DFT results

AsLu12PS8 in Amm2; hybrid DFT (HSE06) (remark: doubtful: the cell and its end members may not have kept one structure); energy relative to the composition-weighted average of Lu<sub>6</sub>AsS<sub>4</sub> and Lu<sub>6</sub>PS<sub>4</sub> in their Cmcm forms: 0.241 meV/atom